Compound; System; Functional; Remark; Mo 3d5/2 binding energy (referenced to the Fermi level, calibrated to one measured line) [eV]; EB(Mo 3d5/2) − EB(substrate Mo 3d5/2) [eV]
adsorbate-free Mo (110) facet; "surface Mo atom (bonded to H and 10 Mo, and to Si of the adsorbate; level with the adsorbate-free surface's top heavy atom; one of 2 alike) beside reacted SiH3 (split into SiH (on Mo) and 2 × H (on Mo)), surface coverage 0.89 nm⁻²"; PBEsol ΔSCF on r2SCAN+rVV10 geometries; "its lab check passed, but had no case like this; other products may be lower"; 227.67; -0.22